Within r²SCAN, a (0 0 1)-oriented monoclinic Bi$_2$Pd surface (slab thickness = 11.2 Å) is found to have a WF of 4.21 eV.
A sheet of HfTiS2Se2 in Cm (2 layers) was studied in PBE+D3(BJ), where its mean nearest-neighbor separation equals 2.493 Å, its thickness between the outermost atoms equals 9.081 Å and its mean interlayer d-spacing equals 5.879 Å.